First-principles data

BaAuIn2Si [I4mm] was studied in r2SCAN, where its electrons per atom (filled shells, In 5p) equals 2.2, its band centre from the Fermi level (filled shells, In 5p) equals -3.38 eV, its electrons per atom (filled shells, Si 3p) equals 3.2 and its band centre from the Fermi level (filled shells, Si 3p) equals -2.86 eV.
ZrNb2Ge [Cmcm] was studied in r2SCAN, where its electrons per atom (filled shells, Ge 4p) equals 3.0 and its band centre from the Fermi level (filled shells, Ge 4p) equals -2.97 eV.
Within r²SCAN+rVV10, lead(II) oxide [Cmce] is found to have an electrons per atom (filled shells, Pb 6s) of 1.7, a band centre from the valence band top (filled shells, Pb 6s) of -6.02 eV, an electrons per atom (filled shells, Pb 6p) of 1.2, a band centre from the valence band top (filled shells, Pb 6p) of -2.67 eV, an electrons per atom (filled shells, O 2p) of 4.9 and a band centre from the valence band top (filled shells, O 2p) of -2.30 eV.
Within r2SCAN, NiCr11S16 [C2/m] is found to have an electrons per atom (filled shells, Ni 3d) of 8.5, a band centre from the Fermi level (filled shells, Ni 3d) of -3.00 eV, an electrons per atom (filled shells, Cr 3d) of 4.8, a band centre from the Fermi level (filled shells, Cr 3d) of -3.04 eV, an electrons per atom (filled shells, S 3p) of 4.7 and a band centre from the Fermi level (filled shells, S 3p) of -4.30 eV.
MgFeGa4O8 [Cm] was studied in r²SCAN+U, where its electrons per atom (filled shells, Fe 3d) equals 6.2, its band centre from the valence band top (filled shells, Fe 3d) equals -3.25 eV, its electrons per atom (filled shells, Ga 4s) equals 0.5, its band centre from the valence band top (filled shells, Ga 4s) equals -7.87 eV, its electrons per atom (filled shells, Ga 4p) equals 0.7 and its band centre from the valence band top (filled shells, Ga 4p) equals -5.86 eV.
MgGe(PO4)2 [C2/m] was studied in r2SCAN, where its electrons per atom (filled shells, Ge 4s) equals 0.6, its band centre from the valence band top (filled shells, Ge 4s) equals -9.90 eV, its electrons per atom (filled shells, Ge 4p) equals 1.0, its band centre from the valence band top (filled shells, Ge 4p) equals -6.92 eV, its electrons per atom (filled shells, P 3p) equals 1.1 and its band centre from the valence band top (filled shells, P 3p) equals -5.67 eV.
Within r²SCAN+rVV10, CeHCl2 [P6_3/mmc] is found to have an electrons per atom (filled shells, Ce 5d) of 1.7, an electrons per atom (filled shells, Ce 4f) of 1.2, a band centre from the valence band top (filled shells, Ce 4f) of -0.35 eV, an electrons per atom (filled shells, H 1s) of 1.1, a band centre from the valence band top (filled shells, H 1s) of -3.39 eV and an electrons per atom (filled shells, Cl 3p) of 5.3.
Within r2SCAN, Mn4GaSnC2 [P-6m2] is found to have an electrons per atom (filled shells, Sn 5s) of 1.5, a band centre from the Fermi level (filled shells, Sn 5s) of -7.88 eV, an electrons per atom (filled shells, Sn 5p) of 2.8, a band centre from the Fermi level (filled shells, Sn 5p) of -4.53 eV, an electrons per atom (filled shells, C 2p) of 3.4 and a band centre from the Fermi level (filled shells, C 2p) of -5.39 eV.
C11H10O3N2S [Cm] was studied in r²SCAN+rVV10, where its electrons per atom (filled shells, N 2p) equals 3.5, its band centre from the valence band top (filled shells, N 2p) equals -4.57 eV, its electrons per atom (filled shells, S 3p) equals 3.7 and its band centre from the valence band top (filled shells, S 3p) equals -3.01 eV.
ZnGa4Sn [P6/mmm] was studied in r2SCAN, where its electrons per atom (filled shells, Zn 3d) equals 10, its band centre from the Fermi level (filled shells, Zn 3d) equals -7.60 eV, its electrons per atom (filled shells, Ga 4s) equals 1.2, its band centre from the Fermi level (filled shells, Ga 4s) equals -5.92 eV, its electrons per atom (filled shells, Ga 4p) equals 2.1 and its band centre from the Fermi level (filled shells, Ga 4p) equals -4.22 eV.
NiRhCuGe [F-43m] was studied in r2SCAN, where its electrons per atom (filled shells, Ni 3d) equals 9.0, its band centre from the Fermi level (filled shells, Ni 3d) equals -2.04 eV, its electrons per atom (filled shells, Rh 4d) equals 8.5, its band centre from the Fermi level (filled shells, Rh 4d) equals -3.24 eV, its electrons per atom (filled shells, Cu 3d) equals 9.7 and its band centre from the Fermi level (filled shells, Cu 3d) equals -3.08 eV.
Na2ZnB6O11 [C2/c] was studied in r2SCAN, where its electrons per atom (filled shells, Zn 3d) equals 9.9, its band centre from the valence band top (filled shells, Zn 3d) equals -3.94 eV, its electrons per atom (filled shells, B 2p) equals 1.1, its band centre from the valence band top (filled shells, B 2p) equals -5.05 eV, its electrons per atom (filled shells, O 2p) equals 5.0 and its band centre from the valence band top (filled shells, O 2p) equals -3.02 eV.